Within PET-OMat-S+D3(BJ) (machine-learned potential), PSe [P-3m1] (uniaxial [11-20] strain of +1.5%) is found to have a volume of 19.6 Å³ per atom.
VFeCoGe [F-43m] (uniaxial [111] strain of -1.5%) was studied in DFT (LDA), where its density of states within about 0.2 eV of the Fermi level equals 0.532 states/eV per atom, its mean Fermi velocity equals 1.920 10⁵ m/s, its spin polarisation near the Fermi level equals 76.04 % and its largest spin moment on one atom equals 1.025 μB.
Rb5PH2 [P4/mmm] was studied in PBE+D3(BJ), where its volume equals 36.6 Å³ per atom.
Ni3Ga [Pm-3m] was studied in MS2, where its magnetic moment equals 0.26 μB per atom. Measurements on Ni3Ga (Pm-3m) find a saturation moment per atom of 0.122 μB (doped with 1 at.% Fe; printed per Fe atom, magnetization).
Within DFT-r2SCAN, TaSiAs [P4/nmm] (-0.5% biaxial strain in the (001) plane) is found to have a theoretical band gap of 0.00 eV.
Within DFT (LDA), Mn3CoN [R3m] is found to have a density of states within about 0.2 eV of the Fermi level of 1.480 states/eV per atom and a largest spin moment on one atom of 0.002 μB.
HfAg3C [Pm-3m] was studied in DFT-PBEsol, where its density of states within about 0.2 eV of the Fermi level equals 0.934 states/eV per atom.
Within DFT (LDA), HgZnO2 [R3m] (remark: without LO-TO splitting) is found to have a highest zone-center phonon of 589 cm⁻¹.
Ag8MnO6 [R-3] was studied in PBE+U, where its lattice constant a equals 5.495 Å and its lattice constant c equals 23.84 Å.
Within DFT-PBE, Zn2InAl3O8 [Cm] (biaxial ε∥ = -4.5%, (010) plane) is found to have an energy relative to the unstrained cell of 38.95 meV/atom and a mean in-plane stress, positive in tension of -12.49 GPa.
ZrPtP2I2 [Pm] was studied in r2SCAN+rVV10 (remark: doubtful: the gap is so narrow that the bands may be crossed or inverted), where its theoretical band gap equals 0.10 eV.
GeSiO4 [C2] (at 3 gigapascals) was studied in HSE06@PBE, where its theoretical band gap equals 6.20 eV.